Task: estimate the rev-vdW-DF2 result for a 4-atom Nb cluster on bare β-Si3N4(0001) (lowest-lying isomer found, unreacted with the support) (remark: the same calculation in r2SCAN+rVV10 missed its lab check; an atom lies within the surface; rests on an intact structure that is metastable against reacting with the surface; a cluster fell apart in this method; the surface is metastable, as it has a lower form).
Answer: Eb = [n E_adatom/slab − E_cluster/slab − (n − 1) E_slab]/n -0.20 eV and binding energy of one atom to the rest of the adsorbed cluster, relative to an isolated adatom (positive if bound) 0.30 eV

Q: What does r²SCAN on r²SCAN+rVV10 geometries give for a surface O atom (bonded to 3 Ru, and to W of the adsorbate; 0.1 Å above the adsorbate-free surface's top heavy atom) beside intact adsorbed WCl5 on (2×2)-O/Ru(0001) (0.25 ML, hcp hollow) (at a coverage of 0.99/nm²)?
A: The Bader effective charge of oxygen in the ground state is -0.99 e and the net Bader charge of the core-ionized oxygen atom, core-hole charge included is -0.71 e.

Task: estimate the RPBE on rescaled r²SCAN geometries result for the complex of off-centre F_Co with one O interstitial in Co [Fm-3m] (108 atoms in the defect-free supercell) (remark: not checked against measurements; may include binding to the vacancy beside F; the interaction reaches far, so further shells and periodic images may matter; only an order of magnitude, with no vibrational entropy).
Answer: log₁₀ Keq for the pairing reaction X + Y ⇌ XY at 100 °C (dilute limit, concentrations normalized per host atom) 14.0 and log₁₀ Keq for the pairing reaction X + Y ⇌ XY at 400 °C (dilute limit, concentrations normalized per host atom) 7.8

Q: What does HSE06-D3(BJ)//r²SCAN+rVV10 with a ωB97M-V cluster correction give for the reaction Y-O-H* + ZrCl4 → Y-O-ZrCl3* + HCl (next cycle's ligand exchange; following O-H* + YCp3 → O-Y(C5H5)2* + CpH and then O-Y(C5H5)2* + H2O → O-Y(C5H5)(OH)* + CpH and then O-Y(C5H5)(OH)* + H2O → O-Y(OH)2* + CpH; the grafted Y is bonded to three O and one OH of the surface) on SiO2(101) (α-cristobalite, 4.9 single silanols/nm²) (1.63 nm² supercell) (remark: not checked against measurements; a surface group had already gained or lost an atom, unlike in the equation; the starting fragment isn't quite the equation's)?
A: The E_rxn (non-interacting reactants to non-interacting products) is -0.91 eV, the net energy change for adsorption plus surface reaction, starting from separated reactants and excluding product desorption is -1.44 eV and the gaseous product desorption energy is 0.53 eV.

Q: What does HSE06-D3(BJ)//r²SCAN+rVV10 give for the reaction (O)2InMe* + H2O → (O)2In(OH)* + CH4 (co-reactant's ligand exchange; following O-H* + InMe3 → O-InMe2* + CH4 and then O-H* + O-InMe2* → (O)2InMe* + CH4; the grafted In is bonded to three O of the surface) on bixbyite In2O3(111) with a bridging hydroxyl coverage of 3.4 OH/nm² (1.78 nm² surface cell) (remark: r2SCAN+rVV10 missed its lab check on barriers; the barrier may be largely the molecule's release from another site)?
A: The Ea from the adsorbed state is 2.00 eV, the energy of the transition state above the separated reactants is 1.07 eV and the reverse barrier from the adsorbed products is 1.42 eV.

Task: estimate the rev-vdW-DF2 result for Hf(HN(CH3)2)(N(CH3)2)2(NH2)Cp adsorbed on Hf/N-terminated HfN(100).
Answer: net adsorbate charge (Bader partitioning of the electron density) -0.90 e, ΔΦ (after minus before adsorption) at one adsorbate per 1.54 nm² -0.59 eV and largest harmonic frequency of the adsorbed species 3390 1/cm

Q: What does HSE06 give for Hf on Ge's site next to P on Ge's site in α-quartz GeO2 [P3121] (charge 0, spin 1/2, about C1 symmetry, nucleus: Ge with 3 O at 1.77 to 1.79 Å, with the most spin) (remark: this charge is never the stable one)?
A: The CQ(⁷³Ge) is 6.85 MHz, the electric field gradient asymmetry parameter is 0.86, the Voronoi spin population of the atom is 0.525 electrons, the s-orbital spin population in the atom's PAW sphere is 0.233 electrons, the integrated p spin density inside the atomic PAW sphere is 0.168 electrons and the Nd↑ − Nd↓ in the atom's PAW sphere is 0.003 electrons.

Q: What does r2SCAN give for an O atom (bonded to 1 Ga and 2 Zn at 1.78 to 1.95 Å) in a-InGaZnO (In:Ga:Zn = 2:3:1) (defect-free quenched configuration #4) (remark: such values missed their lab check; a learned potential made the glass)?
A: The ¹⁷O QCC (C_Q) is 5.29 MHz and the quadrupolar asymmetry parameter ηQ is 0.70.

Task: estimate the CCSD(T)//ωB97X-D3(BJ) result for the homogeneous gas-phase protolytic reaction between W(NH2)3Cl2 and NH3 producing W(NH2)4Cl and HCl (remark: the same calculation in ωB97M-V missed its lab check on transition metals' reaction enthalpies; strong spin-orbit coupling is left out).
Answer: ΔrH(298 K) 49.6 kJ/mol

Task: estimate the PBEsol on HSE06 geometries result for the complex formed by a substitutional Ga impurity at the Al site and a Cu interstitial defect (Ga(Al)–Cu(i)) in corundum (Al2O3) (charge +3, spin 1, about C1 symmetry, nucleus: O with 4 Al at 1.91 to 2.12 Å and 1 Cu at 1.92 Å, 1.92 Å from the atom with the most spin, the higher in isotropic coupling's size of 2 such).
Answer: isotropic ¹⁷O hyperfine constant A_iso -15.2 MHz, uniaxial hyperfine constant b of the oxygen-17 nucleus (A∥ = a + 2b) -14.7 MHz, e²qQ/h for ¹⁷O -3.42 MHz and Voronoi spin population of the atom 0.165 electrons

Task: estimate the rev-vdW-DF2 result for SiH4* → SiH3* + H* on Si/Ti-terminated Ti5Si3(0001) (remark: the program warned about an electronic state; it probably has a faster way to split).
Answer: Si-H separation at the saddle point for the dissociating bond 2.81 Å, modulus of the imaginary harmonic frequency of the transition structure on a rigid slab 280 1/cm, net charge on the adsorbate at the saddle point (Bader partitioning) -1.29 e and ΔZPE‡ (forward) -0.05 eV

Q: What does r²SCAN+rVV10 on rescaled rev-vdW-DF2 geometries give for a single Pd-for-Ta substitution 3.7 Å deep in the N-terminated ε-TaN(10-11) slab (remark: the same calculation in rev-vdW-DF2 missed its lab check on pure metals; metastable, as a structure with a displaced host atom lies over 1 eV lower)?
A: The formation energy of substitutional Pd on the Ta site (referenced to the elemental solids) is 5.45 eV.

Q: What does r²SCAN ΔSCF on r²SCAN+rVV10 geometries give for a C atom (in C6H18HfN3; bonded to 3 H and N; one of 6 alike) of the adsorbed product of the step Hf(NMe2)4 → Hf(NMe2)3* + NMe2* on clean m-HfO2(-111) (at a coverage of 0.76/nm²) (remark: not checked against measurements; the product may have lower forms)?
A: The carbon 1s core-electron binding-energy shift relative to C bonded to 3 H and N in gaseous Hf(NMe2)4, averaged over 8 such atoms is 0.07 eV, the initial state contribution to the C 1s XPS shift relative to C bonded to 3 H and N in Hf(NMe2)4 vapour, mean of 8 such atoms is 0.95 eV and the ΔEFS for C 1s relative to C bonded to 3 H and N in gaseous Hf(NMe2)4, mean of 8 such atoms is -0.88 eV.

Q: What does PW6B95-D3(BJ)//ωB97X-D3(BJ) give for the gas-phase protolysis Ni(tmeda)Cl2 + HN(CH3)2 → Ni(N(CH3)2)(tmeda)Cl + HCl (tmeda: tetramethylethylenediamine) (remark: the same calculation in ωB97M-V missed its lab check on transition metals' reaction enthalpies)?
A: The ΔrH(298 K) is 149.0 kJ/mol.

Q: What does r2SCAN give for an O atom (bonded to 3 In and 1 Zn; 3.24 Å from the defect) at an O vacancy (charge +2; the missing O was bonded to 2 In and 2 Zn; nearest metals Zn at 2.2 Å, In at 2.2 Å, Zn at 2.6 Å, In at 2.6 Å and Ga at 3.3 Å) in a-InGaZnO (In:Ga:Zn = 5:1:6) (remark: not checked against measurements; a learned potential made the glass; without the cell's charged background, about 0.2 eV higher per unit of positive charge; with the core hole its sign may differ)?
A: The initial-state contribution to the O 1s binding energy shift from the average over O atoms in the defect-free film is 0.35 eV and the initial-state ΔBE(O 1s) vs. the same atom without the defect is -0.01 eV.

Task: estimate the rev-vdW-DF2 result for an ordered monolayer of the carboxylic acid C9H18O2 (R-COOH → RCOO* + H*, R = octyl, H* on a surface anion) on clean RuO2(110) surface (3.4 molecules per square nanometre, with 2 in the computational cell) (remark: not checked against measurements; r2SCAN+rVV10's magnetism here may be an artefact; without spin, though the layer may be magnetic).
Answer: average reaction energy per adsorbate (uncoated surface and gas as reference, negative = favourable) -2.92 eV and monolayer formation energy per unit area from the uncoated surface and the gas (negative if favourable) -9.9 eV/nm²

Task: estimate the r2SCAN result for a substitutional Ag impurity at the C site (Ag(C)) in MoC [P-6m2] (Δμi ≤ 0 and vacancy E_f ≥ 0 as the only bounds on the rich limits, no limits from other compounds) (remark: not checked against measurements).
Answer: defect formation energy of dissolved Ag, Mo-rich chemical potentials, bulk Ag reference 8.53 eV and defect formation energy of dissolved Ag, C-rich chemical potentials, bulk Ag reference 8.96 eV

Q: What does ωB97M-V//ωB97X-D3(BJ) give for a gas-phase ligand-exchange intermediate (reactants CrO2Cl2 + AlH(CH3)2, products CrH(O)2Cl + Al(CH3)2Cl) (on the singlet surface, new bonds made with the old ones still present) (remark: not checked against measurements)?
A: The H(298 K) − ΣH(free reactants, 298 K) is -105.1 kJ/mol.

Task: estimate the LAK on r²SCAN geometries result for a Ga atom (bonded to 5 O; 3.22 Å from the defect) at interstitial H (charge -1; as H on metal; nearest metals Ga at 1.6 Å, Ga at 1.8 Å, Ga at 2.9 Å, Ga at 3.1 Å and In at 3.2 Å) in In-Ga-O in the amorphous phase (In:Ga at. ratio 1:2) (remark: such values missed their lab check; a learned potential made the glass; usually not the lowest form at this charge; includes a lasting rearrangement of the glass).
Answer: ⁷¹Ga quadrupolar coupling constant C_Q 9.3 MHz

Q: What does PBEsol give for a graphene-supported single Y adatom (remark: the same calculation in r2SCAN+rVV10 missed its lab check on metal adatoms)?
A: The adsorption energy relative to the free atom (negative = bound) is -1.952 eV.

Task: estimate the LAK on r²SCAN geometries result for an O atom (bonded to 1 In, 1 Ga and 1 Zn; to 1 In, 2 Ga and 1 Zn without the defect; 2.37 Å from the defect) at an O vacancy (charge +2; the missing O was bonded to 2 In, 1 Ga and 1 Zn; nearest metals Zn at 2.2 Å, Ga at 2.3 Å, In at 2.5 Å, In at 2.5 Å and Ga at 3.2 Å) in a-InGaZnO (In:Ga:Zn = 4:1:1) (remark: such values missed their lab check; a learned potential made the glass; includes a lasting rearrangement of the glass).
Answer: ¹⁷O QCC (C_Q) 3.11 MHz

Task: estimate the r2SCAN result for magnesium and molybdenum co-doped GaN, hexagonal BN-like polymorph with planarity enforced, 6.25% and 2.08% of cation sites respectively (zero pressure, one Ga44Mg3MoN48 SQS) (remark: not checked against measurements).
Answer: lattice constant a 3.322 Å and lattice parameter c 4.709 Å

Q: What does transition-state theory on r²SCAN+rVV10 give for the reaction Na-O + NH3 → Na-NH2 + H-O of one molecule with one Na-O bond in a-Na2Si2O5 (at one typical 2.33 Å bond of the attacked NaO5 unit, leaving-group O attached to 1 Si and 3 Na, its other bonds at 94°, 101° and 113° to this one) (remark: not checked against measurements; a learned potential made the glass; other bonds change too; may be several orders of magnitude too high; the search is unsure in glasses with a metal; the attacked bond doesn't fully break; no tunnelling or back reaction)?
A: The lg k at 25 °C (rate constant k in s⁻¹, reactant molecule already beside the bond) is -21.8 and the base-10 logarithm of the per-bond reaction rate in s⁻¹ under equilibrium with the gas phase (p = 1 bar, T = 25 °C) is -26.1.

Q: What does ωB97M-V/SMD//B3LYP-D4 with no outer waters give for the aqueous conversion of [Ti(C6H4O2)(OH)(H2O)4]⁺ (pentagonal bipyramidal, singlet, ligand bound by 2 phenolic O) to [Ti(C6H4O2)(OH)(H2O)3]⁺ (octahedral, singlet, ligand bound by 2 phenolic O) (balanced by liquid water; ligand, in any protonation state: catecholate) (remark: not checked against measurements)?
A: The change in standard Gibbs free energy at 25 °C is -10.4 kJ/mol.